Relaxed structures from a DFT study of the fcc Cu(111) / 7 atomic planes of N-terminated rock-salt TaN(111) / fcc Cu(111) junction

They can include metastable forms and reference structures, such as a clean host or a free molecule. Learned potentials proposed many of the starting structures, and made any amorphous part.

The stack (Cu130N36Ta27), relaxed in r2SCAN under constraints:
193
Lattice="9.1866 0 0 -4.5933 7.9558 0 0 0 41" pbc="T T F"
Cu 7.879 0.02 5.24
Cu 5.406 0.632 5.24
Cu 2.933 1.244 5.24
Cu 0.459 1.856 5.24
Cu 7.173 2.468 5.24
Cu 4.699 3.08 5.24
Cu 2.226 3.692 5.24
Cu -0.247 4.304 5.24
Cu -2.721 4.916 5.24
Cu 3.993 5.528 5.24
Cu 1.519 6.14 5.24
Cu -0.954 6.752 5.24
Cu -3.427 7.364 5.24
Cu 3.993 0.224 7.293
Cu 1.519 0.836 7.293
Cu 8.233 1.448 7.293
Cu 5.759 2.06 7.293
Cu 3.286 2.672 7.293
Cu 0.813 3.284 7.293
Cu -1.661 3.896 7.293
Cu 5.053 4.508 7.293
Cu 2.579 5.12 7.293
Cu 0.106 5.732 7.293
Cu -2.367 6.344 7.293
Cu 4.346 6.956 7.293
Cu 1.873 7.568 7.293
Cu 6.888 1.048 9.302
Cu 4.353 1.657 9.304
Cu 1.827 2.319 9.298
Cu -1.337 5.256 9.298
Cu 0.462 7.149 9.304
Cu -2.029 7.771 9.302
Cu 0.122 0.436 9.372
Cu -0.602 2.875 9.391
Cu 6.11 3.466 9.368
Cu 3.631 4.099 9.372
Cu 1.143 4.724 9.367
Cu 5.407 5.928 9.37
Cu 2.935 6.553 9.375
Cu 5.553 0.641 11.226
Cu 2.844 1.36 11.214
Cu -1.023 6.618 11.216
Cu 4.71 3.033 11.419
Cu 2.185 3.75 11.447
Cu 3.993 5.531 11.435
Cu 1.468 6.155 11.424
Cu -3.402 7.397 11.425
Cu 7.944 0.016 11.476
Cu 0.462 1.899 11.504
Cu 7.199 2.444 11.499
Cu -0.289 4.293 11.5
Cu -2.765 4.859 11.465
Cu 3.984 0.22 12.832
Cu 3.261 2.704 13.404
Cu -2.405 6.327 13.427
Cu 1.661 0.876 13.47
Cu 5.715 1.903 13.472
Cu 4.958 4.426 13.497
Cu 2.56 5.201 13.461
Cu -0.011 5.847 13.477
Cu 4.447 6.924 13.514
Cu 1.917 7.528 13.459
Cu 8.347 1.41 13.575
Cu 0.783 3.438 13.591
Cu -1.781 3.824 13.571
Ta 4.002 0.256 15.177
N 8.545 1.03 15.519
N 2.341 1.186 15.504
N 5.613 1.286 15.474
N 3.97 3.776 15.495
N -2.24 3.899 15.531
N -0.62 6.295 15.481
N -3.631 6.518 15.48
N 2.373 6.489 15.491
N 0.999 3.861 15.558
Ta -0.631 2.898 16.059
Ta 3.982 5.596 16.211
Ta 0.933 0.328 16.718
Ta 6.933 0.251 16.719
Ta 2.463 2.864 16.696
Ta 5.472 2.902 16.732
Ta -2.151 5.601 16.664
Ta 0.901 5.639 16.724
N 0.737 2.174 17.745
N 7.214 2.159 17.708
N 5.384 4.808 17.823
N 0.75 7.445 17.821
N -0.654 4.651 17.893
N 2.544 4.717 17.899
N 3.963 7.248 17.895
N 3.93 2.056 18.004
N -2.193 7.296 17.994
Ta -0.656 1.218 19.114
Ta 2.307 1.161 19.121
Ta 5.545 1.188 19.07
Ta 6.972 3.739 19.139
Ta 0.907 3.747 19.166
Ta -0.512 6.54 19.202
Ta 2.325 6.471 19.17
Ta 4.078 3.879 19.265
Ta 5.479 6.387 19.323
N 0.913 0.241 20.427
N 3.958 0.356 20.355
N -2.092 5.604 20.379
N 7.049 0.378 20.516
N -0.743 2.895 20.492
N 2.478 3.007 20.48
N 0.973 5.427 20.527
N 5.621 2.795 20.569
N 3.754 5.566 20.554
Ta 0.907 2.006 21.637
Ta 5.502 4.724 21.603
Ta 0.865 7.309 21.608
Ta 3.929 2.015 21.707
Ta -0.702 4.762 21.703
Ta 4.065 7.358 21.695
Ta 6.97 2.033 22.184
Ta 2.424 4.722 22.151
N 4.001 3.749 22.805
N 0.823 3.779 22.781
N 2.432 6.556 22.817
N 5.403 1.094 22.905
N -0.582 1.154 22.867
N 2.392 1.29 22.862
N -2.166 3.864 22.907
N -0.508 6.424 22.868
N 5.365 6.357 22.902
Ta -2.18 7.339 23.192
Cu 1.039 4.114 24.748
Cu -0.712 2.279 24.842
Cu 3.603 3.734 24.765
Cu 2.658 6.145 24.766
Cu 6.588 0.602 24.875
Cu 4.257 1.221 24.895
Cu 1.844 1.697 24.887
Cu 6.057 3.096 24.862
Cu -1.444 4.81 24.899
Cu 5.309 5.616 24.879
Cu 0.16 6.66 24.878
Cu 4.533 7.917 24.962
Cu -2.148 7.315 25.532
Cu 2.116 3.256 26.841
Cu 3.818 5.098 26.843
Cu 1.367 5.643 26.84
Cu 5.22 0.142 26.929
Cu 0.359 1.387 26.937
Cu 7.029 2.009 26.914
Cu 4.591 2.685 26.876
Cu -0.359 3.779 26.869
Cu 6.313 4.503 26.926
Cu 3.068 7.516 26.902
Cu 2.854 0.932 27.133
Cu -1.012 6.16 27.131
Cu -3.714 6.89 27.141
Cu 1.368 0.397 29.048
Cu 8.078 0.991 28.982
Cu 5.606 1.617 28.977
Cu 0.684 2.822 28.977
Cu -1.799 3.444 28.973
Cu 4.906 4.079 28.978
Cu 2.431 4.67 28.956
Cu -2.521 5.883 29.05
Cu 1.7 7.106 28.984
Cu -0.74 7.723 29.045
Cu 3.165 2.29 29.051
Cu 0.004 5.221 29.051
Cu 4.126 6.495 29.053
Cu 6.667 0.591 31.057
Cu 4.193 1.203 31.057
Cu 1.72 1.815 31.057
Cu -0.753 2.426 31.057
Cu 5.96 3.038 31.057
Cu 3.487 3.65 31.057
Cu 1.013 4.262 31.057
Cu -1.46 4.874 31.057
Cu 5.253 5.486 31.057
Cu 2.78 6.098 31.057
Cu 0.307 6.71 31.057
Cu -2.166 7.323 31.057
Cu 4.547 7.935 31.057
Cu 5.253 0.183 33.11
Cu 2.78 0.795 33.11
Cu 0.307 1.407 33.11
Cu 7.02 2.019 33.11
Cu 4.547 2.63 33.11
Cu 2.073 3.242 33.11
Cu -0.4 3.854 33.11
Cu 6.313 4.466 33.11
Cu 3.84 5.078 33.11
Cu 1.367 5.69 33.11
Cu -1.107 6.302 33.11
Cu -3.58 6.915 33.11
Cu 3.134 7.527 33.11

The stack (Cu130N36Ta27), relaxed in r2SCAN under constraints:
193
Lattice="9.1866 0 0 -4.5933 7.9558 0 0 0 41" pbc="T T F"
Cu 4.858 0.01 4.952
Cu 2.385 0.622 4.952
Cu -0.088 1.234 4.952
Cu 6.625 1.846 4.952
Cu 4.152 2.458 4.952
Cu 1.678 3.07 4.952
Cu -0.795 3.682 4.952
Cu 5.918 4.294 4.952
Cu 3.445 4.906 4.952
Cu 0.972 5.518 4.952
Cu -1.502 6.13 4.952
Cu 5.212 6.742 4.952
Cu 2.738 7.354 4.952
Cu 0.972 0.214 7.006
Cu 7.685 0.826 7.006
Cu 5.212 1.438 7.006
Cu 2.738 2.05 7.006
Cu 0.265 2.662 7.006
Cu 6.978 3.274 7.006
Cu 4.505 3.886 7.006
Cu 2.032 4.498 7.006
Cu -0.442 5.11 7.006
Cu -2.915 5.722 7.006
Cu 3.798 6.334 7.006
Cu 1.325 6.946 7.006
Cu -1.148 7.558 7.006
Cu 6.272 0.404 9.045
Cu 1.31 1.641 9.043
Cu 0.618 4.089 9.043
Cu -1.859 4.697 9.043
Cu 4.862 5.318 9.044
Cu -0.094 6.537 9.043
Cu 3.803 1.03 9.053
Cu -1.149 2.246 9.056
Cu 5.556 2.868 9.053
Cu 3.088 3.466 9.053
Cu 2.384 5.927 9.058
Cu -2.569 7.145 9.057
Cu 4.148 7.759 9.069
Cu 4.869 0.001 11.104
Cu 2.37 0.641 11.059
Cu -0.101 1.232 11.137
Cu 6.608 1.825 11.062
Cu 4.148 2.459 11.127
Cu 1.661 3.058 11.102
Cu -0.79 3.687 11.079
Cu 5.912 4.311 11.104
Cu 3.463 4.902 11.064
Cu 0.959 5.523 11.085
Cu -1.506 6.119 11.088
Cu 5.208 6.745 11.132
Cu 2.737 7.35 11.138
Cu 6.96 3.248 13.049
Cu 2.051 4.489 13.058
Cu -1.167 7.584 13.057
Cu 0.977 0.223 13.178
Cu 7.654 0.827 13.195
Cu 5.208 1.422 13.172
Cu 2.716 2.048 13.169
Cu 0.225 2.679 13.192
Cu 4.512 3.895 13.177
Cu -0.449 5.103 13.158
Cu -2.887 5.74 13.202
Cu 3.795 6.311 13.181
Cu 1.314 6.901 13.203
Ta 7.187 2.526 15.478
Ta 2.588 5.16 15.474
Ta -1.985 7.809 15.476
N 7.225 0.727 16.181
N 1.065 0.781 16.182
N 4.152 0.759 16.225
N -0.435 3.409 16.212
N 2.631 3.371 16.206
N 5.647 3.438 16.204
N -1.969 6.013 16.19
N 1.056 6.096 16.187
N 4.146 6.062 16.204
Ta 1.077 2.544 17.277
Ta 4.161 2.504 17.271
Ta -0.432 5.162 17.255
Ta 5.658 5.201 17.284
Ta 4.161 7.811 17.259
Ta 1.077 7.853 17.286
N -3.464 6.973 18.448
N 5.726 1.668 18.452
N 1.122 4.316 18.453
N -0.381 1.596 18.623
N 2.613 1.713 18.624
N 4.209 4.247 18.628
N -1.98 4.366 18.622
N -0.382 6.898 18.625
N 2.614 7.015 18.62
Ta 1.195 0.616 19.817
Ta 4.189 0.776 19.817
Ta 7.149 0.909 19.819
Ta 5.786 3.268 19.823
Ta -0.411 3.429 19.819
Ta 2.553 3.562 19.823
Ta 1.193 5.92 19.822
Ta 4.187 6.082 19.815
Ta -2.039 6.212 19.818
N 1.151 2.479 21.019
N 4.141 2.597 21.025
N 5.742 5.132 21.022
N -0.45 5.251 21.023
N 1.151 7.781 21.021
N 4.144 7.901 21.02
N 7.227 2.537 21.173
N 2.644 5.192 21.176
N -1.949 7.845 21.172
Ta -0.394 1.698 22.345
Ta 2.682 1.664 22.385
Ta -1.91 4.311 22.375
Ta 4.2 4.343 22.363
Ta -0.396 6.997 22.36
Ta 2.692 6.962 22.382
N 1.131 0.827 23.435
N 4.195 0.787 23.426
N 7.298 0.764 23.433
N -0.391 3.438 23.411
N -1.891 6.062 23.449
N 4.208 6.09 23.434
N 2.695 3.421 23.457
N 5.726 3.469 23.456
N 1.139 6.138 23.45
Ta 5.757 1.671 24.165
Ta 1.151 4.344 24.166
Ta -3.422 6.995 24.168
Cu 3.546 1.457 26.446
Cu -2.138 5.189 26.442
Cu 2.063 6.352 26.442
Cu 8.447 0.24 26.468
Cu 1.054 2.085 26.468
Cu -1.44 2.714 26.471
Cu 5.3 3.31 26.456
Cu 2.793 3.914 26.457
Cu 4.568 5.783 26.459
Cu -0.374 6.986 26.483
Cu 5.998 0.889 26.587
Cu 0.342 4.508 26.586
Cu -2.872 7.602 26.589
Cu 2.11 1.078 28.541
Cu -0.377 1.678 28.515
Cu 3.869 2.904 28.506
Cu -1.099 4.133 28.539
Cu 5.626 4.743 28.506
Cu 3.155 5.346 28.509
Cu 2.451 7.781 28.537
Cu 4.561 0.449 28.559
Cu 6.348 2.309 28.581
Cu 1.399 3.493 28.579
Cu 0.682 5.972 28.556
Cu -1.782 6.568 28.559
Cu 4.901 7.189 28.58
Cu 3.152 0.047 30.599
Cu 0.682 0.669 30.589
Cu 7.401 1.268 30.589
Cu 4.918 1.889 30.586
Cu 2.459 2.495 30.599
Cu -0.033 3.105 30.589
Cu 6.684 3.732 30.598
Cu 4.215 4.333 30.573
Cu 1.745 4.945 30.584
Cu -0.73 5.555 30.6
Cu -3.208 6.164 30.586
Cu 3.5 6.773 30.598
Cu 1.036 7.395 30.599
Cu 8.451 0.25 32.636
Cu 5.978 0.862 32.636
Cu 3.505 1.474 32.636
Cu 1.031 2.086 32.636
Cu -1.442 2.698 32.636
Cu 5.271 3.31 32.636
Cu 2.798 3.922 32.636
Cu 0.325 4.534 32.636
Cu -2.149 5.146 32.636
Cu 4.565 5.758 32.636
Cu 2.091 6.37 32.636
Cu -0.382 6.982 32.636
Cu -2.855 7.594 32.636
Cu 4.565 0.454 34.689
Cu 2.091 1.066 34.689
Cu -0.382 1.678 34.689
Cu 6.331 2.29 34.689
Cu 3.858 2.902 34.689
Cu 1.385 3.514 34.689
Cu -1.089 4.126 34.689
Cu 5.625 4.738 34.689
Cu 3.151 5.35 34.689
Cu 0.678 5.962 34.689
Cu -1.795 6.574 34.689
Cu 4.918 7.186 34.689
Cu 2.445 7.798 34.689

The stack (Cu130N36Ta27), relaxed in r2SCAN under constraints:
193
Lattice="9.1866 0 0 -4.5933 7.9558 0 0 0 41" pbc="T T F"
Cu 3.198 0.459 4.941
Cu 0.724 1.071 4.941
Cu 7.438 1.683 4.941
Cu 4.964 2.295 4.941
Cu 2.491 2.907 4.941
Cu 0.018 3.519 4.941
Cu 6.731 4.131 4.941
Cu 4.258 4.743 4.941
Cu 1.784 5.355 4.941
Cu -0.689 5.967 4.941
Cu -3.162 6.579 4.941
Cu 3.551 7.191 4.941
Cu 1.078 7.803 4.941
Cu 1.784 0.051 6.995
Cu 8.498 0.663 6.995
Cu 6.024 1.275 6.995
Cu 3.551 1.887 6.995
Cu 1.078 2.499 6.995
Cu -1.396 3.111 6.995
Cu 5.318 3.723 6.995
Cu 2.844 4.335 6.995
Cu 0.371 4.947 6.995
Cu -2.102 5.559 6.995
Cu 4.611 6.171 6.995
Cu 2.138 6.783 6.995
Cu -0.336 7.395 6.995
Cu 7.078 0.244 9.045
Cu 4.605 0.846 9.025
Cu 2.128 1.468 9.047
Cu -0.332 2.091 9.034
Cu 6.386 2.698 9.016
Cu 3.89 3.316 9.033
Cu -1.041 4.534 9.037
Cu 5.654 5.144 9.046
Cu 0.718 6.354 9.042
Cu -1.757 6.97 9.027
Cu -4.244 7.602 9.044
Cu 1.43 3.925 9.05
Cu 3.188 5.76 9.071
Cu 4.985 2.297 11.009
Cu 3.189 0.436 11.068
Cu 0.702 1.083 11.114
Cu 7.46 1.68 11.067
Cu 2.479 2.904 11.096
Cu 0.011 3.512 11.111
Cu 6.726 4.134 11.06
Cu 4.238 4.733 11.143
Cu -0.706 5.961 11.095
Cu -3.199 6.604 11.067
Cu 3.522 7.188 11.141
Cu 1.06 7.75 11.074
Cu 1.768 5.325 11.15
Cu 6.058 1.182 13.007
Cu 3.646 1.872 13.026
Cu -2.17 5.623 13.084
Cu 1.789 0.153 13.176
Cu 8.487 0.634 13.24
Cu 1.05 2.511 13.217
Cu -1.433 3.073 13.165
Cu 5.372 3.681 13.152
Cu 0.254 4.926 13.221
Cu 4.611 6.184 13.208
Cu 2.11 6.706 13.233
Cu -0.351 7.391 13.202
Cu 2.804 4.276 13.304
Ta 6.044 1.793 15.445
Ta 2.75 2.013 15.421
Ta -1.647 4.627 15.439
Ta 4.358 4.651 15.428
Ta 1.366 4.813 15.6
Ta -3.391 7.411 15.571
N 4.448 2.77 16.05
N 5.963 5.546 16.135
N 7.493 2.842 16.241
N 2.822 0.261 16.279
N 1.253 2.963 16.27
N -0.272 5.625 16.311
N 2.951 5.651 16.314
N 5.897 0.166 16.4
N 8.939 0.324 16.436
Ta -0.215 2.046 17.428
Ta 2.819 7.315 17.609
Ta -0.249 7.373 17.57
N 1.221 6.371 18.677
N 4.289 1.123 18.803
N 7.521 1.222 18.755
N 1.169 1.274 18.889
N -0.198 3.732 18.929
N 4.378 6.532 18.879
N -1.687 6.566 18.931
N 2.895 3.839 19.013
N 5.887 3.842 19.03
Ta 5.953 0.262 19.916
Ta 4.457 2.852 19.889
Ta 1.437 3.031 19.88
Ta -0.171 0.298 20.035
Ta 2.78 5.732 20.007
Ta -1.733 3.095 20.083
Ta -0.12 5.646 20.112
Ta 5.816 5.579 20.08
Ta 2.925 0.234 20.165
N -1.741 4.758 21.039
N -0.195 7.398 21.095
N 5.95 2.041 21.191
N 4.337 4.686 21.21
N -3.29 7.48 21.177
N 2.826 7.462 21.23
N -0.336 1.951 21.32
N 2.754 2.104 21.252
N 1.371 4.645 21.256
Ta 7.162 1.122 22.487
Ta 2.894 4.047 22.508
Ta 1.221 1.15 22.678
N 1.393 2.891 23.601
N 8.891 0.392 23.672
N 2.783 5.651 23.697
N 2.631 0.236 23.821
N 5.807 0.387 23.818
N 7.395 2.837 23.782
N 4.276 2.969 23.756
N -0.225 5.395 23.973
N 5.791 5.581 23.991
Ta 4.23 6.652 24.544
Ta 4.143 1.18 24.565
Ta -0.139 3.531 24.555
Ta 5.86 3.719 24.571
Ta 1.245 6.562 24.623
Ta -1.745 6.428 24.687
Cu 8.798 0.494 26.843
Cu 6.252 1.097 26.789
Cu 1.314 2.394 26.847
Cu 2.515 6.641 26.848
Cu -0.124 7.274 26.795
Cu -1.15 2.903 26.929
Cu 3.136 4.213 26.856
Cu 0.658 4.819 26.887
Cu -2.544 7.874 26.866
Cu 3.778 1.778 27.009
Cu 5.548 3.497 27.04
Cu -1.823 5.275 26.971
Cu 4.983 5.985 26.952
Cu 7.356 0.099 28.926
Cu -0.061 1.906 28.948
Cu 1.709 3.765 28.94
Cu 1.002 6.231 28.923
Cu 4.886 0.694 28.965
Cu 2.383 1.312 28.972
Cu 6.657 2.506 29
Cu 4.148 3.157 29.037
Cu -0.752 4.358 29.015
Cu 5.949 4.963 29.041
Cu 3.476 5.596 28.965
Cu -1.475 6.81 28.951
Cu -3.947 7.433 28.967
Cu 3.47 0.289 31.012
Cu 0.992 0.898 31.022
Cu 7.716 1.504 31.022
Cu 5.232 2.123 31.033
Cu 2.748 2.738 31.036
Cu 0.296 3.339 31.02
Cu -2.181 3.954 31.049
Cu 2.047 5.183 31.006
Cu -0.414 5.805 31.019
Cu -2.892 6.417 31.027
Cu 3.814 7.021 31.01
Cu 1.354 7.634 31.012
Cu 4.518 4.58 31.052
Cu 8.762 0.484 33.069
Cu 6.288 1.096 33.069
Cu 3.815 1.708 33.069
Cu 1.341 2.32 33.069
Cu -1.132 2.932 33.069
Cu 5.581 3.544 33.069
Cu 3.108 4.156 33.069
Cu 0.635 4.768 33.069
Cu -1.839 5.38 33.069
Cu 4.875 5.992 33.069
Cu 2.401 6.604 33.069
Cu -0.072 7.216 33.069
Cu -2.545 7.828 33.069
Cu 7.348 0.076 35.123
Cu 4.875 0.688 35.123
Cu 2.401 1.3 35.123
Cu -0.072 1.912 35.123
Cu 6.641 2.524 35.123
Cu 4.168 3.136 35.123
Cu 1.695 3.748 35.123
Cu -0.779 4.36 35.123
Cu 5.935 4.972 35.123
Cu 3.461 5.584 35.123
Cu 0.988 6.196 35.123
Cu -1.485 6.808 35.123
Cu -3.959 7.42 35.123

The stack (Cu130N36Ta27), relaxed in r2SCAN under constraints:
193
Lattice="9.1866 0 0 -4.5933 7.9558 0 0 0 41" pbc="T T F"
Cu 5.736 0.286 4.857
Cu 3.262 0.898 4.857
Cu 0.789 1.51 4.857
Cu 7.502 2.122 4.857
Cu 5.029 2.734 4.857
Cu 2.556 3.346 4.857
Cu 0.082 3.957 4.857
Cu -2.391 4.569 4.857
Cu 4.322 5.181 4.857
Cu 1.849 5.793 4.857
Cu -0.624 6.405 4.857
Cu -3.098 7.017 4.857
Cu 3.616 7.629 4.857
Cu 1.849 0.49 6.91
Cu -0.624 1.102 6.91
Cu 6.089 1.714 6.91
Cu 3.616 2.326 6.91
Cu 1.142 2.938 6.91
Cu -1.331 3.549 6.91
Cu 5.382 4.161 6.91
Cu 2.909 4.773 6.91
Cu 0.436 5.385 6.91
Cu -2.038 5.997 6.91
Cu 4.676 6.609 6.91
Cu 2.202 7.221 6.91
Cu -0.271 7.833 6.91
Cu 0.423 0.048 8.936
Cu 2.209 1.89 8.926
Cu -0.296 2.52 8.927
Cu 3.992 3.752 8.938
Cu 1.501 4.375 8.925
Cu -1.004 4.992 8.934
Cu 5.73 5.584 8.941
Cu 7.139 0.685 9.003
Cu 4.676 1.295 9.003
Cu 6.424 3.134 8.973
Cu 3.266 6.207 8.967
Cu 0.784 6.812 8.998
Cu -1.683 7.407 8.971
Cu 0.741 1.465 10.888
Cu 2.596 3.314 10.886
Cu 0.061 4.008 10.88
Cu 3.231 0.82 11.042
Cu 7.447 2.172 11.041
Cu -2.418 4.592 11.012
Cu 4.349 5.174 11.01
Cu 1.92 5.8 11.025
Cu -3.12 6.984 11.013
Cu 5.731 0.278 11.119
Cu 4.987 2.713 11.095
Cu -0.605 6.378 11.085
Cu 3.618 7.656 11.09
Cu 1.117 2.932 12.703
Cu -1.232 3.789 13.048
Cu 3.049 4.533 13.034
Cu 1.564 0.457 13.063
Cu -0.751 1.353 13.132
Cu 3.426 2.082 13.135
Cu 0.711 5.346 13.099
Cu 5.459 4.126 13.173
Cu -2.072 6.082 13.167
Cu 4.604 6.522 13.17
Cu 2.286 7.282 13.242
Cu 5.967 1.737 13.253
Cu -0.253 7.709 13.25
Ta 1.166 2.898 15.16
Ta 8.809 0.227 15.427
Ta 2.724 0.253 15.429
Ta 4.249 2.913 15.435
Ta 7.262 2.876 15.415
Ta -0.396 5.584 15.406
Ta 2.681 5.597 15.402
Ta 5.753 5.562 15.489
Ta 5.752 0.255 15.556
N 1.156 1.193 16.14
N -0.325 3.769 16.107
N 2.641 3.776 16.121
N 7.324 1.144 16.319
N 4.197 1.173 16.33
N 5.777 3.793 16.313
N 1.142 6.399 16.301
N 4.205 6.422 16.311
N -1.91 6.461 16.314
N 5.783 0.195 19.144
N 7.326 2.899 19.08
N -0.348 5.57 19.124
N 4.136 2.944 19.193
N 2.69 5.598 19.18
N 8.831 0.214 19.324
N 1.203 2.901 19.267
N 5.72 5.644 19.258
N 2.602 0.244 19.351
Ta -1.911 4.671 19.929
Ta 5.678 2.01 19.952
Ta 1.172 4.697 19.985
Ta -0.332 2.024 20.106
Ta 4.256 4.667 20.077
Ta -0.43 7.414 20.112
Ta 2.698 7.364 20.147
Ta 2.685 1.999 20.511
Ta -3.421 7.376 20.51
N 4.301 1.137 21.236
N 5.812 3.713 21.311
N 1.11 1.18 21.413
N 7.228 1.263 21.378
N -0.554 3.827 21.439
N -1.797 6.378 21.399
N 2.708 3.904 21.464
N 1.161 6.291 21.49
N 4.079 6.373 21.501
Ta 7.024 2.799 22.56
Ta 2.735 5.45 22.671
Ta -0.52 5.532 22.72
N -1.914 4.617 23.804
N 1.071 4.767 23.819
N -0.537 7.265 23.919
N 2.615 7.292 23.949
N 5.69 2.026 23.982
N -0.555 2.102 24.005
N 4.187 4.692 24.04
N -3.558 7.318 24.144
N 2.5 2.152 24.252
Ta 5.617 0.178 24.652
Ta 5.847 5.46 24.718
Ta 2.63 0.267 24.837
Ta 8.617 0.326 24.762
Ta 0.87 3.158 24.776
Ta 4.191 2.93 24.86
Cu 4.272 0.739 26.945
Cu 6.838 0.104 27.019
Cu 6.043 2.519 27.012
Cu -1.362 4.367 27.015
Cu 0.408 6.266 27.04
Cu 1.767 1.368 27.13
Cu -0.634 1.939 27.062
Cu 5.334 4.891 27.141
Cu 2.892 5.61 27.077
Cu -2.093 6.772 27.064
Cu 1.079 3.834 27.223
Cu 4.701 7.403 27.157
Cu 3.502 3.176 27.284
Cu 2.88 0.289 29.125
Cu 7.108 1.516 29.13
Cu -1.001 5.788 29.127
Cu 0.757 7.653 29.106
Cu 0.395 0.903 29.199
Cu 4.648 2.111 29.173
Cu -0.335 3.343 29.175
Cu 6.421 3.937 29.154
Cu 3.93 4.601 29.225
Cu 1.466 5.226 29.176
Cu -3.469 6.39 29.197
Cu 3.232 7.031 29.155
Cu 2.138 2.737 29.26
Cu 8.161 0.496 31.218
Cu 5.697 1.099 31.21
Cu 3.232 1.711 31.23
Cu 0.734 2.331 31.245
Cu 7.456 2.935 31.222
Cu 4.994 3.557 31.219
Cu 2.513 4.183 31.244
Cu 0.042 4.78 31.212
Cu -2.419 5.382 31.217
Cu 4.284 6.02 31.24
Cu 1.81 6.626 31.214
Cu -0.659 7.223 31.192
Cu -3.127 7.842 31.218
Cu 6.75 0.08 33.267
Cu 4.277 0.692 33.267
Cu 1.804 1.304 33.267
Cu -0.67 1.916 33.267
Cu 6.043 2.528 33.267
Cu 3.57 3.14 33.267
Cu 1.097 3.751 33.267
Cu -1.376 4.363 33.267
Cu 5.337 4.975 33.267
Cu 2.864 5.587 33.267
Cu 0.39 6.199 33.267
Cu -2.083 6.811 33.267
Cu 4.631 7.423 33.267
Cu 2.864 0.284 35.32
Cu 0.39 0.896 35.32
Cu 7.103 1.508 35.32
Cu 4.63 2.12 35.32
Cu 2.157 2.732 35.32
Cu -0.316 3.344 35.32
Cu 6.397 3.955 35.32
Cu 3.924 4.567 35.32
Cu 1.45 5.179 35.32
Cu -1.023 5.791 35.32
Cu -3.496 6.403 35.32
Cu 3.217 7.015 35.32
Cu 0.744 7.627 35.32
